formula  symmetry  case  functional  result
Ti4Ga5Al  P4/m  (310) surface  DFT (r2SCAN)  surface energy per unit area 1.70 J/m2
LN-type O3TiZn  -  -  strained cells' stresses (r2SCAN+U)  longitudinal elastic modulus (AMSET input) 308 GPa
NiPdTe  Pnma  (100) surface, no spin  DFT (r2SCAN)  WF 4.63 eV
BaIn4Te7  Pmn21  -  G0W0 with spin-orbit coupling  calculated band gap 1.74 eV
orthorhombic CaMnO3  -  (1 2 0) facet  DFT (r2SCAN)  surface energy per unit area 1.52 J/m2
CdMg2Se3  Cmc21  -  DFT (r2SCAN)  ε(0) 7.6
Li2N2Sn  P-3m1  -  ensemble Monte Carlo (on r2SCAN's valleys corrected by HSE06)  transient electron drift velocity averaged over the initial 50 nm at 100 kV/cm 1.60 10⁷ cm/s; drift velocity of electrons in an electric field of 100 kV/cm 1.71 10⁷ cm/s
Zn5Al2S8  I-4m2  -  hybrid DFT (HSE06)  calculated minimum vertical gap between the valence and conduction bands 3.63 eV
Hf3SnC  Cmcm  -  DFT-PBEsol  modulus of rigidity (G) 84 GPa; Young's modulus of elasticity 211 GPa
Bi2Te  P-3m1  -  r2SCAN+D4  total magnetic moment per atom 0.00 μ_B/atom
GaNi14Sn  P4/mmm  -  phonons alone in PBEsol, with the spins held in order, at 300 K  mean free path of conduction electrons at 300 K limited by lattice vibrations alone 20.6 nm; phonon contribution to the electrical resistivity at 300 K 7.30 μΩ-cm
La3NbO7  Cmcm  -  MPB, on r2SCAN with the gap of HSE06  minimum wavelength for anomalous GVD in a waveguide 612 nm
trigonal O2SY2  -  -  AMSET without the carriers' screening of phonons (r2SCAN's bands fitted to HSE06's, with spin-orbit coupling)  Fröhlich scattering fraction for electrons in the impurity-free crystal at 600 K 100 %; AMSET n-type PF_best/PF_worst at 600 K and the optimal doping for the best axis 1.1; (S²σ)_max along the best-performing axis (n-type, T = 600 K, AMSET) 5.0 μW/(cm K²); n-type electrical conductivity from AMSET at a carrier density of 10¹⁹ cm⁻³ and T = 600 K 14 S/cm; electron mobility at n = 10¹⁹ cm⁻³ and 600 K (AMSET) 9 cm²/Vs
AlHgSbTe  R3m  -  hybrid DFT (HSE06)  calculated band gap 0.96 eV
In4Mg5Pd2  P21/c  -  DFT (r2SCAN)  atomic volume 20.8 Å^3/atom
Ti9GeO20  C2/m  (010) surface  DFT (r2SCAN)  surface energy per unit area 0.64 J/m2